Calculated properties

ωB97M-V/C-PCM//B3LYP-D4 run on aqueous cleavage of the Ge-H bond of GeH2(GeH3)-H (a cluster model of germanium) by F⁻ with NH4⁺, with 3 extra waters treated explicitly, 1 mol L⁻¹ preassembled etchant, direct pathway involving no adduct (remark: this method missed its lab check) finished: Gibbs energy of the reactant complex relative to the separated reactants (25 °C) = 42.9 kJ/mol, Gibbs energy of the transition state relative to the separated reactants (Ge-F forms, Ge-H breaks and H transfer, 25 °C) = 153.8 kJ/mol, Gibbs energy of the product complex relative to the separated reactants (25 °C) = 43.3 kJ/mol
ωB97M-V/C-PCM//B3LYP-D4 run on aqueous-phase scission of the Si-O linkage by HF2⁻ in the Si(CH3)(OH)2-OSi(OH)3 cluster representing an organosilicate low-κ dielectric, microsolvated by 3 extra waters, 1 mol/L etchant, associative route (remark: this method missed its lab check) finished: Gibbs energy of the reactant complex relative to the separated reactants (25 °C) = -3.9 kJ/mol, Gibbs energy of the first intermediate relative to the separated reactants (adduct, 25 °C) = 37.7 kJ/mol
r²SCAN-D4/SMD//B3LYP-D4 run on neutral Ga–N bond hydrolysis in Ga(OH)F(H2O)–NHGa(OH)2(H2O) (GaN cluster model) in water, hydrolytic cleavage in neat water with 3 additional explicit waters (remark: this method missed its lab check; includes the metal's uptake of water; the metal may hold too few waters; forms with a further bridge, which can be much lower, were left out) finished: Gibbs energy of the reactant complex relative to the separated reactants (25 °C) = -14.7 kJ/mol, Gibbs energy of the transition state relative to the separated reactants (Ga-N breaks, 25 °C) = 39.2 kJ/mol, Gibbs energy of the product complex relative to the separated reactants (25 °C) = -30.3 kJ/mol
r²SCAN-D4/SMD//B3LYP-D4 run on the aqueous cleavage of the Ge-Si bond of GeH2(SiH3)-SiH3 (a cluster model of SiGe) by water, 2 further explicit waters, in pure water, direct path with no adduct (remark: this method missed its lab check) finished: Gibbs energy of the reactant complex relative to the separated reactants (25 °C) = 23.8 kJ/mol, Gibbs energy of the transition state relative to the separated reactants (Ge-O forms, Ge-Si breaks and H transfer, 25 °C) = 201.7 kJ/mol, Gibbs energy of the product complex relative to the separated reactants (25 °C) = 36.9 kJ/mol
ωB97M-V/C-PCM//B3LYP-D4 run on HF/H3O⁺ cleavage of the Si-O bond in Si(C6H5)(OH)2-OSiH3, a cluster model of a low-k film or silane monolayer, in aqueous solution, reactants plus 3 explicit H2O, preformed etchant complex conc. 1 M, associative mechanism (remark: this method missed its lab check) finished: Gibbs energy of the reactant complex relative to the separated reactants (25 °C) = 19.9 kJ/mol, Gibbs energy of the first transition state relative to the separated reactants (Si-F forms and 2 H transfers, 25 °C) = 63.8 kJ/mol, Gibbs energy of the first intermediate relative to the separated reactants (adduct, 25 °C) = 21.7 kJ/mol, Gibbs energy of the second transition state relative to the separated reactants (H transfer, 25 °C) = 43.0 kJ/mol, Gibbs energy of the second intermediate relative to the separated reactants (adduct, 25 °C) = 28.6 kJ/mol, Gibbs energy of the third transition state relative to the separated reactants (H transfer, 25 °C) = 37.9 kJ/mol
ωB97M-V/C-PCM//B3LYP-D4 run on cleavage of the Ge–O bond by aqueous F⁻ in the Ge(SiH3)3-OH cluster model of SiGe, microsolvated by 3 extra waters, 1 mol/L etchant, associative route (remark: this method missed its lab check) finished: Gibbs energy of the reactant complex relative to the separated reactants (25 °C) = 26.1 kJ/mol, Gibbs energy of the first intermediate relative to the separated reactants (adduct, 25 °C) = 32.4 kJ/mol, Gibbs energy of the second intermediate relative to the separated reactants (adduct, 25 °C) = 68.4 kJ/mol, Gibbs energy of the product complex relative to the separated reactants (25 °C) = 75.6 kJ/mol
r²SCAN-D4/SMD//B3LYP-D4 run on the aqueous cleavage of the Zn-S bond of Zn(OH)(H2O)2-SH (a cluster model of ZnS) by HF, 3 further explicit waters, etchant at 1 mol/L, a path on which the metal first binds the new group (remark: this method missed its lab check; includes the metal's uptake of water; the metal may hold too few waters) finished: Gibbs energy of the reactant complex relative to the separated reactants (25 °C) = -42.8 kJ/mol, Gibbs energy of the first transition state relative to the separated reactants (Zn-F forms, 25 °C) = -16.3 kJ/mol, Gibbs energy of the intermediate relative to the separated reactants (with the bond whole and a new group other than water on the metal, 25 °C) = -45.5 kJ/mol, Gibbs energy of the second transition state relative to the separated reactants (Zn-S breaks, 25 °C) = 19.6 kJ/mol, Gibbs energy of the product complex relative to the separated reactants (25 °C) = 2.9 kJ/mol
ωB97M-V/SMD//B3LYP-D4 run on the aqueous oxidation of the Si-Si bond of SiF2-Si on an edge of a ten-atom cage cut from silicon and capped with H, as on a (100) face (a cluster model of silicon) by H2O2 with F⁻, 3 further explicit waters, etchant at 1 mol/L, its parts already together, multistep oxidation (remark: this method missed its lab check) finished: Gibbs energy of the reactant complex relative to the separated reactants (25 °C) = 2.8 kJ/mol, Gibbs energy of the first transition state relative to the separated reactants (Si-F forms, 25 °C) = 4.9 kJ/mol, Gibbs energy of the intermediate relative to the separated reactants (adduct, 25 °C) = -17.6 kJ/mol, Gibbs energy of the second transition state relative to the separated reactants (2 Si-O bonds form, Si-Si breaks, O-O breaks and 3 H transfers, 25 °C) = 48.9 kJ/mol, Gibbs energy of the product complex relative to the separated reactants (25 °C) = -539.6 kJ/mol
r²SCAN-D4/SMD//B3LYP-D4 run on aqueous cleavage of the Si-O bond of SiH2(SiH3)-OH (a cluster model of silicon) by water (helped by H3PO4), microsolvated by 3 extra waters, 1 mol/L etchant, associative route (remark: this method missed its lab check) finished: Gibbs energy of the reactant complex relative to the separated reactants (25 °C) = 19.5 kJ/mol, Gibbs energy of the intermediate relative to the separated reactants (adduct, 25 °C) = 62.5 kJ/mol, Gibbs energy of the second transition state relative to the separated reactants (Si-O breaks and H transfer, 25 °C) = 57.3 kJ/mol, Gibbs energy of the product complex relative to the separated reactants (25 °C) = 12.7 kJ/mol
ωB97M-V/SMD//B3LYP-D4 run on the aqueous cleavage of the Si-N bond of Si(NHSiH3)(OH)2-NHSiH3 (a cluster model of silicon nitride) by OH⁻ with N(CH3)4⁺, 3 further explicit waters, etchant at 1 mol/L, its parts already together, associative path (remark: this method missed its lab check) finished: Gibbs energy of the reactant complex relative to the separated reactants (25 °C) = -18.7 kJ/mol, Gibbs energy of the first transition state relative to the separated reactants (Si-O forms, 25 °C) = 35.1 kJ/mol, Gibbs energy of the first intermediate relative to the separated reactants (adduct, 25 °C) = 8.0 kJ/mol, Gibbs energy of the second transition state relative to the separated reactants (H transfer, 25 °C) = 39.7 kJ/mol, Gibbs energy of the second intermediate relative to the separated reactants (adduct, 25 °C) = 31.8 kJ/mol, Gibbs energy of the product complex relative to the separated reactants (25 °C) = -37.6 kJ/mol
r²SCAN-D4/SMD//B3LYP-D4 run on H3PO4-mediated Si–O bond scission in the SiO2 model cluster Si(OH)3-OSiH3 in water, microsolvated by 4 extra waters, 1 mol/L etchant, associative route (remark: this method missed its lab check) finished: Gibbs energy of the reactant complex relative to the separated reactants (25 °C) = 11.7 kJ/mol, Gibbs energy of the intermediate relative to the separated reactants (adduct, 25 °C) = 42.8 kJ/mol, Gibbs energy of the second transition state relative to the separated reactants (Si-O breaks and H transfer, 25 °C) = 56.9 kJ/mol, Gibbs energy of the product complex relative to the separated reactants (25 °C) = 19.7 kJ/mol
ωB97M-V/SMD//B3LYP-D4 run on the aqueous oxidation of the Ge-H bond of GeH2(SiH3)-H (a cluster model of SiGe) by ClO⁻, 3 further explicit waters, etchant at 1 mol/L, one-step oxidation (remark: this method missed its lab check) finished: Gibbs energy of the reactant complex relative to the separated reactants (25 °C) = 31.2 kJ/mol, Gibbs energy of the transition state relative to the separated reactants (Ge-O forms, H-O forms, Ge-H breaks and O-Cl breaks, 25 °C) = 133.1 kJ/mol, Gibbs energy of the product complex relative to the separated reactants (25 °C) = -310.6 kJ/mol
LC-ωPBE-D3(BJ)/SMD//B3LYP-D4 run on aqueous Si–Ge hydrolysis (cluster: Si(GeH3)2(OH)-GeH3, model for: SiGe, reagent: H2O, assisting species: NH3), reactants plus 3 explicit H2O, etchant conc. 1 M, direct non-adduct route (remark: this method missed its lab check) finished: Gibbs energy of the reactant complex relative to the separated reactants (25 °C) = 15.5 kJ/mol, Gibbs energy of the first transition state relative to the separated reactants (Si-O forms, Si-Ge breaks and H transfer, 25 °C) = 60.3 kJ/mol, Gibbs energy of the intermediate relative to the separated reactants (with the bond broken and a new group on the center, 25 °C) = 35.1 kJ/mol, Gibbs energy of the second transition state relative to the separated reactants (H transfer, 25 °C) = 41.0 kJ/mol, Gibbs energy of the product complex relative to the separated reactants (25 °C) = -58.8 kJ/mol
r²SCAN-D4/SMD//B3LYP-D4 run on wet-etch step in which aqueous OH⁻ and N(CH3)4⁺ together break the Ge-Si bond of the SiGe model Ge(SiH3)2(OH)-SiH3, reactants plus 3 explicit H2O, preformed etchant complex conc. 1 M, associative mechanism (remark: this method missed its lab check) finished: Gibbs energy of the reactant complex relative to the separated reactants (25 °C) = 0.8 kJ/mol, Gibbs energy of the first transition state relative to the separated reactants (Ge-O forms and H transfer, 25 °C) = 25.9 kJ/mol, Gibbs energy of the first intermediate relative to the separated reactants (adduct, 25 °C) = 21.6 kJ/mol, Gibbs energy of the second intermediate relative to the separated reactants (with the bond broken and a new group on the center, 25 °C) = 73.6 kJ/mol, Gibbs energy of the third transition state relative to the separated reactants (H transfer, 25 °C) = 74.0 kJ/mol, Gibbs energy of the product complex relative to the separated reactants (25 °C) = -1.7 kJ/mol
ωB97M-V/C-PCM//B3LYP-D4 run on aqueous-phase OH⁻ attack cleaving the Zr–N linkage of the ZrF3-NH2 cluster representing an oxidized zirconium nitride surface, 3 extra explicit H2O, [etchant] = 1 M, hydrolysis pathway (remark: this method missed its lab check; includes the metal's uptake of water; the metal may hold too few waters) finished: Gibbs energy of the reactant complex relative to the separated reactants (25 °C) = -231.9 kJ/mol, Gibbs energy of the transition state relative to the separated reactants (Zr-N breaks, 25 °C) = -172.2 kJ/mol, Gibbs energy of the product complex relative to the separated reactants (25 °C) = -219.1 kJ/mol
r²SCAN-D4/SMD//B3LYP-D4 run on neutral Si–O bond hydrolysis in SiF3–OSiH3 (SiO2 cluster model) in water, no added explicit water, 1 mol L⁻¹ etchant, associative reaction path (remark: this method missed its lab check) finished: Gibbs energy of the reactant complex relative to the separated reactants (25 °C) = 10.9 kJ/mol, Gibbs energy of the first transition state relative to the separated reactants (Si-O forms, 25 °C) = 22.2 kJ/mol, Gibbs energy of the first intermediate relative to the separated reactants (adduct, 25 °C) = 17.8 kJ/mol, Gibbs energy of the second transition state relative to the separated reactants (H transfer, 25 °C) = 103.1 kJ/mol, Gibbs energy of the second intermediate relative to the separated reactants (adduct, 25 °C) = 37.8 kJ/mol, Gibbs energy of the third transition state relative to the separated reactants (Si-O breaks, 25 °C) = 38.0 kJ/mol